Simulation summary

At the r2SCAN+D3(BJ) level, an isolated sheet of Hf3S4Se2 (space group P31m) (2-layer) shows a cleavage energy of 0.34 J/m2.
According to r2SCAN, Sr5Ga2Bi (space group I4/mcm) has a lattice constant a of 8.537 Å and a lattice constant c of 15.78 Å.
At the PBEsol level, V4Ga2BC (space group Pm) shows a volume of 11.9 Å³/atom.
According to PBEsol, a (10-11) film of W3Te4 (about 14 Å thick, with S for the outermost Te) has a work function of 4.91 eV.
At the PBEsol level, the SrRh2As2 (001) surface (space group P2_1/c) (slab thickness = 12.6 Å) shows a surface energy of 1.00 J/m2.
At the r2SCAN+rVV10 level, the V_S (q = 0) defect (next to 4 Ni) in CoNi5S8 (space group I-4m2) (28-atom supercell, elemental reference states) shows a formation energy of 1.93 eV.
At the r2SCAN level, a (001)-oriented film of ScIrAl2 (approximately 14 Å thick, indexed in the ordered unit cell, with Ga on the outermost Al sites) shows a work function of 4.35 eV.
According to r2SCAN, RuCo3 (space group P-6m2) has a density of states within about 0.4 eV of the Fermi level of 0.995 states/eV per atom, a spin polarisation near the Fermi level of -31.94 % and a largest spin moment on one atom of 1.927 μB.
According to PBEsol, a neutral Sr interstitial in Sr2HfIrO6 (space group C2/m) (30-atom cell, from the pure elements) (remark: doubtful) has a formation energy of 2.24 eV.
According to LDA, the Ir2NiO6 (100) surface (space group P4_2/mnm) (slab thickness = 4.4 Å) has a density of states within about 0.2 eV of the Fermi level of 0.935 states/eV per atom, a spin polarisation near the Fermi level of -9.58 % and a largest spin moment on one atom of 0.294 μB.
According to PBEsol+D3(BJ), the (101) surface of LiBiF4 (space group I41/a) (14.3 Å film) has an ionization energy of 6.91 eV.
At the LDA level, the Fe_Cu defect (site 2 of 2) in Ni2Ag2Cu2Al9 (space group P3m1) (1 out of 6) shows a density of states within about 0.4 eV of the Fermi level of 0.233 states/eV per atom.
According to HSE06, K2TlPO4 (space group Imm2) has a theoretical smallest direct gap of 5.034 eV.
According to GAM, the Mg3ScNi4 (110) surface (space group P4/mmm) (slab thickness = 4.4 Å) has a density of states within about 0.2 eV of the Fermi level of 0.749 states/eV per atom.
At the PBEsol+D3(BJ) level, the GaAl2AsSb2 (100) surface (space group I-4m2) (slab thickness = 8.5 Å) (remark: doubtful: it includes the strain energy of another functional's geometry) shows a surface energy of 0.88 J/m2.
According to SevenNet-0 (machine-learned potential), CsKTeSe (space group P3m1) has a shear modulus (Hill average) of 5.52 GPa, a Young's modulus (Hill average) of 14.05 GPa, an elastic constant C11 of 17.66 GPa, an elastic constant C12 of 7.27 GPa, an elastic constant C13 of 6.88 GPa and an elastic constant C33 of 15.78 GPa.
According to r2SCAN+rVV10, the Fe_Ga defect (next to 3 As and 1 P) in Ga3Al2P2As3 (space group C2) (1 out of 9) (remark: doubtful: it includes the strain energy of another functional's geometry) has a substitution energy of 1.70 eV.
At the PBEsol+SOC level, the BaMnAs2O8 (100) surface (space group C2/m) (slab thickness = 4.0 Å) (remark: not the ground state) shows a theoretical band gap of 0.00 eV.
At the HSE06 level, the NaZr2AsTe2 (11-20) surface (space group R-3m) (slab thickness = 5.9 Å) (remark: doubtful: this k-mesh is coarse for a metal) shows a work function of 3.94 eV.
At the PBEsol level, In substituting for Hg (site 1 of 3) in Ag4Hg3Sn2Se9 (space group P1) (1 in 6) shows a theoretical gap between filled and empty levels of 0.000 eV.
At the PBEsol level, Ag2CuSn (space group Pm) (remark: doubtful) shows a density of states within about 0.4 eV of the Fermi level of 0.251 states/eV per atom.
According to r2SCAN, Mg2AlGa3O8 (space group R-3m) has a bulk modulus of 191 GPa.
At the MACE-MPA-0 (machine-learned potential) level, V2CoNi2Si4 (space group P3m1) shows an elastic constant C44 of 65.35 GPa, a Poisson's ratio (Hill average) of 0.340, a longitudinal speed of sound in a polycrystal of 6.532 km/s, a transverse speed of sound in a polycrystal of 3.216 km/s and an elastic Debye temperature of 449.8 K.
According to HSE06, Sb substituting for S (next to 2 Sn and 1 Zr) in a sheet of ZrSnS2Te2 (1 in 12) (remark: doubtful: this method may have relaxed the cell to another structure than the given one) has a substitution energy of 1.44 eV.